1. NiAl [Pmmn], (001) surface, 20.4 Å film: GGA-PBE average DOS within approximately ±0.2 eV of the Fermi level 0.584 states/eV per atom
2. orthorhombic ordered Zr0.25Ti0.75O2 [No. 21], In_Ti (site 1 of 2), 1 out of 9: GGA-PBEsol energy of substitution 6.86 eV
3. trigonal ordered Ge0.25Si1.75C [No. 156], neutral V_Si (site 6 of 7), pure-element reservoirs, 36-atom supercell: optB88-vdW (remark: doubtful: it includes the strain energy of another functional's geometry) formation enthalpy -2.56 eV
4. orthorhombic Ru3IrO8 [No. 47], Fe_Ru (site 1 of 3), 1 out of 6: GGA-PBE average DOS within approximately ±0.4 eV of the Fermi level 0.612 states/eV per atom, degree of spin polarisation around EF -4.38 %, total magnetic moment per cell 1.008 μ_B, max. atomic spin moment ms 1.227 μ_B
5. trigonal Mg3Cd3Zn6Se11S [No. 157]: GGA-PBEsol E_f -0.76 eV atom⁻¹
6. (110) β-cristobalite SiO2 surface [No. 122], 8.8 Å thick layer: r2SCAN+D4 electron affinity χ 4.12 eV; vs experiment: SiO2 (amorphous): electron affinity 0.9 eV (300 K, approximate)
7. hexagonal KMgSb [No. 186], Te_Sb, 1 out of 8: GGA-PBEsol cell length a 4.799 Å, unit-cell edge length c 11.77 Å, average distance from the impurity site to the 3 nearest atoms 2.878 Å, lattice volume change on a per-atom basis 0.893 %
8. rhombohedral Ag5O6I [No. 167], Zn_Ag (9-fold site), 1 out of 10: PBE+D4 (remark: doubtful: it includes the strain energy of another functional's geometry) energy of substitution -2.41 eV
9. In5AlN6 [P3m1], O substituting for N (site 6 of 6), 1 in 18: SevenNet-0 (machine-learned potential) energy of substitution -2.58 eV
10. Sc4InN5 [Immm]: SevenNet-0+D3(BJ) (machine-learned potential) minimum optical phonon frequency ω_min at the Γ point (imaginary modes negative) 126.1 cm^-1
11. hexagonal Nb4InC3 [No. 194], Zr_Nb (6-fold site), 12.5% Zr-doped: GGA-PBEsol average DOS within approximately ±0.4 eV of the Fermi level 0.263 states/eV per atom
12. (11-20) WC-type NbN surface, 7.3 Å thick layer: GGA-PBEsol specific surface energy 3.21 J/m²